Calculated properties

* elemental ruthenium (P63/mmc, hexagonal), one bromine atom captured by a single vacancy, vacancies in thermal equilibrium, Br2 partial pressure of 1 bar, neglecting compound formation: r2SCAN (remark: not checked against measurements) base-10 logarithm of the solid solubility of bromine at 100 °C in atoms per matrix atom -59.0, base-10 logarithm of the solid solubility of bromine at 400 °C in atoms per matrix atom -34.3, base-10 logarithm of the solid solubility of bromine at 800 °C in atoms per matrix atom -22.8